First-principles data

| Compound | Space group | Theory | Remark | Result |
|---|---|---|---|---|
| F4LiY | R-3m | PBE | doubtful | directional harmonic mean hole mass ⟨1/mh*⟩⁻¹ 4.913 mₑ |
| Ge2SeTe | R3m | PBEsol | - | calculated minimum vertical band gap 0.413 eV |